{"formula": "tetragonal Cr2 O4 Zn1", "sg": "I4_1/amd", "xc": "PBEsol", "electron band mass [m₀]": 0.90}
{"formula": "ZrSn4S10", "sg": "P-3m1", "xc": "PBE+D3(BJ)", "electron band mass [m₀]": 0.59}
{"formula": "orthorhombic Hg1 Mg1 Te3 Zn1", "sg": "Imm2", "xc": "PBEsol", "electron band mass [m₀]": 0.07}
{"formula": "tetragonal Al1 La2 O6 Sc1", "sg": "I4/m", "case": "(001)-plane biaxial strain: +1.6%, cell clamped out of plane", "xc": "PBE", "electron band mass [m₀]": 0.73}
{"formula": "orthorhombic Ge1 O4 W1", "sg": "Pnna", "case": "(010)-plane biaxial strain: -1%", "xc": "r²SCAN", "electron band mass [m₀]": 1.46}
{"formula": "rhombohedral Bi2 Sb1 Sc1 Se6", "sg": "R3m", "xc": "LDA", "electron band mass [m₀]": 0.25}
{"formula": "In3GaO6", "sg": "R3", "case": "-2.4% biaxial strain in the (0001) plane", "xc": "PBEsol", "electron band mass [m₀]": 0.18}
{"formula": "cubic B1 K2 O4 Sc1", "sg": "F-43m", "xc": "r2SCAN+SOC", "electron band mass [m₀]": 0.47}
{"formula": "trigonal Cd1 I1 Mg1 P1", "sg": "P3m1", "xc": "PBE+D3(BJ)", "electron band mass [m₀]": 0.08}
{"formula": "tetragonal ordered Hf0.25Zr0.75O2", "sg": "P-4m2", "case": "(001)-plane biaxial strain: +1.6%, cell clamped out of plane", "xc": "PW91", "electron band mass [m₀]": 0.85}
{"formula": "trigonal Cl1 I2 K3", "sg": "P-3m1", "xc": "LAK", "electron band mass [m₀]": 0.39}
{"formula": "PbMgSSe", "sg": "P3m1", "xc": "GLLB-SC", "electron band mass [m₀]": 0.26}
{"formula": "Cd5HgS6", "sg": "P3m1", "case": "+1.12% shear strain between [0001] and [11-20]", "xc": "LDA", "electron band mass [m₀]": 0.07}
{"formula": "ordered In0.5Ga0.5S0.25Se0.75", "case": "2D slab, isotropic in-plane strain of -1.5%", "xc": "GLLB-SC", "electron band mass [m₀]": 0.29}
{"formula": "cubic Br1 Tl1", "sg": "F-43m", "case": "using the TlCl cell parameters", "xc": "r²SCAN", "electron band mass [m₀]": 0.62, "lab value": "unstrained Br1 Tl1 (Pm-3m): electron mass = 0.52 m_e (polaron mass, low temperature, cyclotron resonance)"}
{"formula": "rhombohedral Al1 Cd1 In1 O4", "sg": "R3m", "xc": "PBE+D3(BJ)", "electron band mass [m₀]": 0.22}